Q: What does r2SCAN meta-GGA give for Hf$_{3}$Co$_{2}$ intermetallic (Immm, No. 71)?
A: The ε″ (interband, 3 eV) is 15 and the ε″ (interband, 5 eV) is 8.8.

Q: What does r2SCAN+U give for Co$_{2}$Fe$_{3}$Sb(PO$_{4}$)$_{6}$ (P1, No. 1)?
A: The onset of opposite-spin states below the top of the valence band is 0.08 eV and the CBM offset between the two spin channels is 0.11 eV.

Task: estimate the r2SCAN meta-GGA result for Ce$_{2}$CoRu$_{3}$ intermetallic (R$\bar{3}$m, No. 166).
Answer: volume 17.2 Å³ per atom

Q: What does r2SCAN meta-GGA give for TaCuAu$_{4}$ intermetallic (P4/mmm, No. 123)?
A: The ħω_p is 6.05 eV, the root mean square (RMS) electron velocity on the Fermi surface is 7.26 ×10⁵ m/s, the resistivity–mean free path product (ρλ) is 10.4 ×10⁻¹⁶ Ω m², the lowest plasma frequency ω$_{p}$ is 4.62 eV, the largest principal plasma frequency is 6.65 eV and the ρ$_{0λ}$ along the best axis is 8.69 ×10⁻¹⁶ Ω m².

Task: estimate the r2SCAN meta-GGA result for calcium metaniobate (CaNb$_{2}$O$_{6}$) (Pbam, No. 55).
Answer: bulk modulus B 124 GPa

Task: estimate the r2SCAN meta-GGA result for Zr$_{2}$As$_{2}$SeS (Imm2, No. 44).
Answer: elastic constant C$_{44}$ 56.7 GPa, elastic constant C$_{55}$ 80.8 GPa and elastic constant C$_{66}$ 55.9 GPa

Q: What does r2SCAN meta-GGA give for TaZnAl$_{4}$ intermetallic (Pmmm, No. 47)?
A: The ε″ (interband, 3 eV) is 24 and the ε″ (interband, 5 eV) is 9.4.

Task: estimate the r2SCAN+rVV10 result for C18H12N2O6 (P-1).
Answer: average electron effective mass 12.00 m₀

Task: estimate the r2SCAN meta-GGA result for TiIr$_{3}$Zn$_{2}$ intermetallic (Cmmm, No. 65).
Answer: Bader volume averaged over Ti sites 8.2 Å³, Bader volume averaged over Ir sites 18.5 Å³ and Bader volume averaged over Zn sites 9.8 Å³

Q: What does r2SCAN meta-GGA give for the strontium osmium oxide Sr$_{11}$Os$_{4}$O$_{24}$ (C2/c, No. 15)?
A: The m$_{e}$* along b is 8.0 m₀, the electron effective mass at 4° from the normal to the ab plane is 8.4 m₀ and the effective electron mass at 4° to the a direction is 13 m₀.

Q: What does r2SCAN+U give for orthorhombic perovskite sodium nickel trifluoride?
A: The average electron effective mass is 5.70 m₀.

Q: What does r2SCAN meta-GGA give for the magnesium cadmium sulfide MgCdS$_{2}$ (Cm, No. 8)?
A: The linear pressure coefficient of E$_{g}$ is 55.7 meV/GPa, the calculated volume deformation potential of the band gap a$_{V}$ is -3.34 eV, the calculated slope of the minimum direct gap vs. ln(V/V$_{0}$) is -3.34 eV and the inverse volume compressibility is 60.0 GPa.